Simulation summary

optB88-vdW//rev-vdW-DF2 gives CHC(C)CH* dissociation into CHCC* and CH* on Mo(111) (remark: the same calculation in rev-vdW-DF2 missed its lab check; the barrier may be too low, as DFT didn't follow the whole path) an activation barrier from the adsorbed reactant of 0.79 eV.
r2SCAN with HSE06 band edges predicts that the point defect Ta_{i} in BN (No. 216) (μ_i = μ_i(pure element) for every species) (remark: a lower state may be missing; not converged with the cell's size; not checked against measurements) has a formation energy with Fermi level in mid gap of 19.41 eV and a most stable charge with Fermi level in mid gap of 1 e.
RPBE//rev-vdW-DF2 gives the RuSi(110) surface in the CsCl structure, terminated by Ru and Si together, with adsorbed P atoms (0.97 nm² surface supercell) (remark: not checked against measurements) a mean formation energy per adsorbate (1.0 per nm², against PH3(g) and H2(g)) of -0.37 eV, a mean formation energy per adsorbate (4.1 per nm², against PH3(g) and H2(g)) of -0.46 eV, a mean formation energy per adsorbate (6.2 per nm², against PH3(g) and H2(g)) of -0.42 eV, a mean formation energy per adsorbate (8.2 per nm², against PH3(g) and H2(g)) of -0.34 eV, a mean formation energy per adsorbate (10.3 per nm², against PH3(g) and H2(g)) of -0.26 eV and a mean formation energy per adsorbate (14.4 per nm², against PH3(g) and H2(g)) of -0.06 eV.
B3LYP-D4/C-PCM with no outer waters predicts that [In(C2H4NO2)2(H2O)2]+ in aqueous media (octahedral, singlet, ligand bound by 2 amine N and 2 carboxyl O; ligand, in any protonation state: glycinate) has a O-H bond length of the most positive H of 0.973 Å, a zero-point energy of 498.4 kJ/mol and a coordination number of In of 6.
RPBE ΔSCF on r2SCAN+rVV10 geometries predicts that a Mo atom (bonded to 6 F, and to Ru of the surface) of intact adsorbed MoF6 on clean RuAl(110) surface (adsorption density 1.00 nm⁻²) (remark: not checked against measurements; partly dissociated, with a bond stretched by over 18%; at best metastable, as a reacted form is lower; less sure for a transition metal in a compound) has a core-level Mo 3d5/2 binding-energy shift (relative to Mo bonded to 6 F in gaseous MoF6, after adding the adsorbate-free surface's work function) of -8.27 eV.
LAK predicts that F_i in an m-ZrO2(010) stack between TiN(001) electrodes with 5.5 O/nm² in excess (sheet concentration of 9.2×10¹³ cm⁻² in monoclinic-phase ZrO2, located 10.8 Å from the electrode's outer atomic plane at interface 1) (remark: one site in one model) has a charge state at the electrode's Fermi level of -1 e, a number of Bader electrons that the electrode gains from the defect of -0.36 and a Bader charge of the F atom of -0.81 e.
ωB97M-V//ωB97X-D3(BJ) gives gaseous NiHBr (name: bromohydridonickel) (remark: the singlet is spin-contaminated, so the true gap may differ much) an electronic energy of the singlet relative to the triplet of 0.50 eV.
PBEsol ΔSCF on r2SCAN+rVV10 geometries gives a Cl atom (bonded to Zr of the surface; accepting 2 H bonds from O) of reacted HCl (split into Cl (on Zr) and H (on O)) on hydroxylated (-111) surface of monoclinic ZrO2 with 4.5 bridging OH groups per nm² (adsorption density 0.75 nm⁻²) (remark: not checked against measurements; other products may be lower) a core-level Cl 2p3/2 binding-energy shift (relative to Cl bonded to H in gaseous HCl) of -4.43 eV.
optB88-vdW//rev-vdW-DF2 predicts that the F-transfer step from adsorbed SiHF3 to the Rh(111) surface, SiHF3* → SiHF2* + F* (remark: the same calculation in rev-vdW-DF2 missed its lab check; it probably has a faster way to split; DFT didn't follow the whole path) has an activation barrier from the adsorbed reactant of 0.88 eV and an energy of the transition state relative to the gas-phase reactant of 0.58 eV.
detailed balance with unit sticking on optB88-vdW//rev-vdW-DF2 gives Al(EtCp)(CH3)2 adsorbed on Al/Ni-terminated NiAl(110) (remark: the same calculation in rev-vdW-DF2 missed its lab check on binding energies) a log10 of the desorption rate constant in s⁻¹ (200 °C) of 8.0, a log10 of the desorption rate constant in s⁻¹ (300 °C) of 10.1 and a log10 of the desorption rate constant in s⁻¹ (400 °C) of 11.4.
ωB97M-V//r2SCAN+rVV10 gives atomic H adsorbed on α-cristobalite SiO2(101) with 4.9 F per nm² (0.61/nm² coverage) (remark: not checked against measurements) an adsorption energy (negative if bound) of 0.03 eV and an adsorption energy (against half a free H2 molecule) of 2.38 eV.
ωB97M-V//ωB97X-D3(BJ) predicts that gaseous HfCl3(NEtMe) (name: trichloro(ethylmethylamido)hafnium) has a Hf 5d share of the extra electron's orbital in the relaxed anion of 64 %, a Hf 6s share of the extra electron's orbital in the relaxed anion of 18 %, a Cl 3p share of the extra electron's orbital in the relaxed anion of 8 %, a share of the extra electron's orbital in the relaxed anion that lies outside the free atoms' occupied shells of 8 % and a root-mean-square radius of the extra electron's orbital in the relaxed anion of 1.8 Å.